{"compound": "Sn2LaTaO6", "space_group": "Pmm2", "method": "PBEsol", "remark": "without LO-TO splitting", "top optical phonon [cm⁻¹]": 859}